Computed values

With r²SCAN, we obtain for rhombohedral Ir4ScZnZr2 (R-3m) a resistivity–mean free path product along the worst axis of 16.4 ×10⁻¹⁶ Ω m² and a transport spin polarization of 83 %.

With r²SCAN+rVV10, we obtain for Tl2SnTeSe (P21/m) a resistivity–mean free path product along the worst axis of 461 ×10⁻¹⁶ Ω m².

With r²SCAN+rVV10, we obtain for rhombohedral Sb5Sn4Zn (R3m) a resistivity–mean free path product along the worst axis of 75.9 ×10⁻¹⁶ Ω m².

Calculations on tetragonal DyIn5Rh (P4/mmm) with r²SCAN yield a resistivity–mean free path product along the worst axis of 24.8 ×10⁻¹⁶ Ω m².

With r²SCAN, we obtain for Ba2Au6GeSb (C2/m) a resistivity–mean free path product along the worst axis of 33.4 ×10⁻¹⁶ Ω m².

With r²SCAN, we obtain for Ni5RhZn4 (P4/mmm) a resistivity–mean free path product along the worst axis of 11.4 ×10⁻¹⁶ Ω m² and a transport spin polarization of 27 %.

With r²SCAN, we obtain for orthorhombic Ni2Se2Y7 (Imm2) a resistivity–mean free path product along the worst axis of 99.5 ×10⁻¹⁶ Ω m² and a transport spin polarization of 26 %.

Calculations on monoclinic Co2Ga5Y4 (P2/m) with r²SCAN yield a resistivity–mean free path product along the worst axis of 43.2 ×10⁻¹⁶ Ω m².

With r²SCAN, we obtain for FeAl (Cm) a resistivity–mean free path product along the worst axis of 51.5 ×10⁻¹⁶ Ω m².

With r²SCAN, we obtain for tetragonal Ga2Ni2Sc (I4/mmm) a resistivity–mean free path product along the worst axis of 19.1 ×10⁻¹⁶ Ω m².

Calculations on Mg2InSn (P4/mmm) with r²SCAN yield a resistivity–mean free path product along the worst axis of 10.1 ×10⁻¹⁶ Ω m².

Calculations on monoclinic PtSeTe2Y4 (P2/m) with r²SCAN+rVV10 yield a resistivity–mean free path product along the worst axis of 43.5 ×10⁻¹⁶ Ω m².

Calculations on tetragonal La2Pt3RhSb4 (P-4m2) with r²SCAN yield a resistivity–mean free path product along the worst axis of 41.2 ×10⁻¹⁶ Ω m².

Calculations on monoclinic Ag2Sc8Zn (C2/m) with r²SCAN yield a resistivity–mean free path product along the worst axis of 170 ×10⁻¹⁶ Ω m².

With r²SCAN, we obtain for monoclinic HfLaN3Ta (P21/m) a resistivity–mean free path product along the worst axis of 45.2 ×10⁻¹⁶ Ω m².

Calculations on monoclinic As4Ca3Ni2 (C2/m) with r²SCAN yield a resistivity–mean free path product along the worst axis of 81.4 ×10⁻¹⁶ Ω m².